Calculated properties

According to CCSD(T)//ωB97X-D3(BJ), the gas-phase electron-impact dissociative ionization Al(OSiH₃) + e⁻ → Al⁺ + SiH₃O + 2e⁻ (remark: not checked against measurements) has a thermodynamic threshold energy at 0 K of 11.96 eV.
At the B2GP-PLYP-D3(BJ)//ωB97X-D3(BJ) level, the gas-phase ion-pair formation e⁻ + GaMe(PH3) → Ga(PH3)⁺ + CH3⁻ + e⁻ (remark: not checked against measurements) shows a thermodynamic threshold energy at 0 K of 7.87 eV.
At the B2GP-PLYP-D3(BJ)//ωB97X-D3(BJ) level, the gas-phase ion-pair formation e⁻ + TaMe3 → TaMe2⁺ + CH3⁻ + e⁻ (remark: not checked against measurements; a ground state's spin is unsure) shows a thermodynamic threshold energy at 0 K of 9.68 eV.
According to B2GP-PLYP-D3(BJ)//ωB97X-D3(BJ), the IrO₂⁺ + Cl + 2e⁻ channel in electron ionization of gaseous IrO₂Cl (remark: not checked against measurements) has a thermodynamic threshold energy at 0 K of 13.75 eV.
According to B2GP-PLYP-D3(BJ)//ωB97X-D3(BJ), the reaction W(CO)₂(NH₃)(g) + e⁻ → W(CO)(NH₃)⁺(g) + CO(g) + 2e⁻ (remark: not checked against measurements) has a thermodynamic threshold energy at 0 K of 8.37 eV.
According to r2SCAN-D4//ωB97X-D3(BJ), the reaction TiCl₄(NH₃)(g) + e⁻ → TiCl₄⁻(g) + NH₃(g) (remark: not checked against measurements) has a thermodynamic threshold energy at 0 K of -1.80 eV.
At the ωB97M-V//ωB97X-D3(BJ) level, the gas-phase dissociative ionization e⁻ + SiH2(nBu) → SiH(nBu) + H⁺ + 2 e⁻ (remark: not checked against measurements) shows a thermodynamic threshold energy at 0 K of 16.16 eV.
At the ωB97M-V//ωB97X-D3(BJ) level, the gas-phase dissociative ionization e⁻ + Mg(NMe2) → Mg + NMe2⁺ + 2 e⁻ (remark: not checked against measurements; unsure, as CCSD(T) disagrees; a ground state's spin is unsure; the ion is taken intact, though it has a lower isomer) shows a thermodynamic threshold energy at 0 K of 9.85 eV.
At the PBE0-D3(BJ)//ωB97X-D3(BJ) level, the gas-phase dissociative ionization e⁻ + GeCl3(NHtBu) → GeCl2(NHtBu)⁺ + Cl + 2 e⁻ (remark: not checked against measurements) shows a thermodynamic threshold energy at 0 K of 11.09 eV.
According to r2SCAN-D4//ωB97X-D3(BJ), the gas-phase ion-pair formation e⁻ + SiH2(iBu) → SiH(iBu)⁺ + H⁻ + e⁻ (remark: not checked against measurements) has a thermodynamic threshold energy at 0 K of 9.92 eV.
According to PBE0-D3(BJ)//ωB97X-D3(BJ), the gas-phase dissociative electron attachment e⁻ + CFBr2I → CBr2I⁻ + F (remark: not checked against measurements) has a thermodynamic threshold energy at 0 K of 1.99 eV.
At the CCSD(T)//ωB97X-D3(BJ) level, the gas-phase dissociative ionization e⁻ + AlMe2I → AlMe2⁺ + I + 2 e⁻ (remark: not checked against measurements) shows a thermodynamic threshold energy at 0 K of 9.90 eV.